Calculated properties

monoclinic CuNbO3 (space group P21/c, no. 14); DFT-r2SCAN; elastic constant (C44): 41.8 GPa; elastic constant (C55): 60.8 GPa; elastic constant (C66): 78.3 GPa; elastic constant (C15): -5.1 GPa; elastic constant (C25): 28.7 GPa; elastic constant (C35): 22.5 GPa
Ca8Pd2Sn (space group C2/m); DFT-r2SCAN; elastic constant (C44): 14.6 GPa; elastic constant (C55): 19.5 GPa; elastic constant (C66): 0.8 GPa; elastic constant (C15): -3.6 GPa; elastic constant (C25): 2.1 GPa; elastic constant (C35): 2.3 GPa